First-principles data

When As$_{4}$HfNi$_{3}$PdTiZr in Pm is calculated with DFT (r2SCAN), the worst-axis ρ$_{0λ}$ is 333 ×10⁻¹⁶ Ω m². When GeTa$_{2}$ in Pnma is calculated with DFT (r2SCAN), the worst-axis ρ$_{0λ}$ is 32.4 ×10⁻¹⁶ Ω m².